Formula	System	Theory	Remark	Result
gas-phase ligand exchange MoCp(CO)2(NO) + Al(CH3)3 → Mo(CH3)(CO)2(NO) + Al(CH3)2Cp	-	r²SCAN-D4//ωB97X-D3(BJ) (ωB97X-V for some structures)	not checked against measurements; the saddle lies below the separated products	activation enthalpy at 298 K (from separated reactants, singlet path) 175.7 kJ/mol
the gas-phase protolysis SiClI2CH3 + HI → SiClI3 + CH4	-	CCSD(T)//ωB97X-D3(BJ)	the same calculation in ωB97M-V missed its lab check on activation energies; its basis overbinds saddles with such heavy atoms, so the barrier is probably too low	activation enthalpy at 298 K (from separated reactants, singlet path) 215.8 kJ/mol
protolytic cleavage of a ligand from RhCl(PF3)2 by (CH3)2NNH2 yielding Rh(CH3N(CH3)NH)(PF3)2 and HCl in the gas phase	-	PBE0-D3(BJ)//ωB97X-D3(BJ)	the same calculation in ωB97M-V missed its lab check on activation energies; the saddle lies below the separated products	activation enthalpy at 298 K (from separated reactants, singlet path) -62.0 kJ/mol
bimolecular gas-phase abstraction step O + Al(C2H5)3 → Al(CH3CH)(C2H5)2 + OH	-	PW6B95-D3(BJ)//ωB97X-D3(BJ)	the same calculation in ωB97M-V missed its lab check on activation energies; the saddle lies below the separated products	activation enthalpy at 298 K (from separated reactants, triplet path) -161.8 kJ/mol
gas-phase reaction BBr3 + CH3C(O)OH → BBr2OC(CH3)(O) + HBr	-	ωB97M-V//ωB97X-D3(BJ)	this method missed its lab check on activation energies	activation enthalpy at 298 K (from separated reactants, singlet path) -26.8 kJ/mol
gas-phase reaction Rh(CH2CHCH2)3 + HBr → Rh(CH2CHCH2)2Br + CH3CHCH2	-	ωB97M-V//ωB97X-D3(BJ)	this method missed its lab check on activation energies	activation enthalpy at 298 K (from separated reactants, singlet path) 28.2 kJ/mol
the gas-phase oxidative addition Ir(acac)(CO)2 + HBr → IrH(acac)Br(CO)2	acac: acetylacetonate	PW6B95-D3(BJ)//ωB97X-D3(BJ)	the same calculation in ωB97M-V missed its lab check on activation energies	activation enthalpy at 298 K (from separated reactants, singlet path) 50.4 kJ/mol
the gas-phase oxidative addition Ru(Me-amd)2(CO) + SiH2Cl2 → Ru(Me-amd)2(SiH2Cl)Cl(CO)	Me-amd: N,N'-dimethylacetamidinate	PW6B95-D3(BJ)//ωB97X-D3(BJ)	the same calculation in ωB97M-V missed its lab check on activation energies	activation enthalpy at 298 K (from separated reactants, singlet path) -14.0 kJ/mol